Calculated properties

compound  system  theory  remark  result
hydroxyl-covered α-Al₂O₃(0001) surface bearing 15.3 bridging OH groups nm⁻²  reaction O-H* + Ti(OiPr)4 → O-Ti(OiPr)3* + iPrOH (first ligand exchange), 1.37 nm² surface cell  r2SCAN+rVV10  -  R(H-O) in the transition-state geometry, new bond 1.22 angstrom; R(Ti-O) in the transition-state geometry, new bond 2.19 angstrom; TS bond length of the O–H bond that is cleaved 1.18 angstrom; TS bond length of the Ti–O bond that is cleaved 2.24 angstrom; lower bound on the TS imaginary frequency 660 1/cm
methyl-functionalized amorphous SiO₂ (model of SiOCH) with 2.8 Si-CH₃/nm² and 1.4 OH/nm²  reaction BuCCH → C6H9* + H* (by C-H scission, opening one of the surface's Si-O bonds; BuCCH = 1-hexyne), 1.45 nm² supercell  r2SCAN+rVV10  one patch of a glass that a learned potential made; the slab may have a lower form  H–O separation at the saddle point for the bond that forms 1.19 angstrom; C–Si separation at the saddle point for the bond that forms 2.11 angstrom; d_TS(C–H) of the bond cleaved in the reaction 1.37 angstrom; d_TS(O–Si) of the bond cleaved in the reaction 1.85 angstrom; lower bound on the imaginary frequency of the transition state 942 1/cm